First-principles data

wurtzite AlN, yttrium-vacancy pair (Y(Al)–V(N)) by HSE06 (remark: at or just beyond a band edge in HSE06) -> (2-/3-) triple acceptor level above the valence band 5.80 eV, (2-/3-) triple acceptor level below the conduction band -0.20 eV
MgGeTe2 (R-3m), F on Te's site by HSE06 -> (1+/0) donor level above the valence band 0.63 eV, (1+/0) donor level below the conduction band 0.00 eV
MgCdZn2Se4 (I-42m), Li on Mg's site by DD-RSH-CAM (remark: further charges may be stable) -> (1+/1-) transition level above the valence band 0.63 eV, (1+/1-) transition level below the conduction band 2.45 eV
Ba6Te3SeS2 (C2/m), S vacancy by DD-RSH-CAM (remark: further charges may be stable) -> (2+/1+) double donor level above the valence band 1.49 eV, (2+/1+) double donor level below the conduction band 1.38 eV, (1+/0) donor level above the valence band 2.56 eV, (1+/0) donor level below the conduction band 0.32 eV
Sr3AlAs3 (Cmce), As on Al's site by DD-RSH-CAM -> (1-/2-) double acceptor level above the valence band 1.46 eV, (1-/2-) double acceptor level below the conduction band 0.28 eV
CaCu2O4 (I41/a), Li on Ca's site by r²SCAN with HSE06 band edges -> (1+/1-) transition level above the valence band 0.71 eV, (1+/1-) transition level below the conduction band 1.56 eV
A-type La2O3, carbon substituting for oxygen (C(O)) by HSE06 (remark: the host may rearrange around C_O(+2)) -> (2+/0) transition level above the valence band 3.00 eV, (2+/0) transition level below the conduction band 2.31 eV
HfSiO4 (I41/amd), interstitial H next to interstitial H by r²SCAN -> (2+/0) transition level above the valence band 2.93 eV, (0/2-) transition level above the valence band 4.63 eV